First-principles data

formula; symmetry; case; functional; surface energy γ [J/m^2]
Te; Cmmm, No. 65; (100)-oriented surface, d_slab = 6.8 Å; PET-OMAD-S (machine-learned potential); 0.2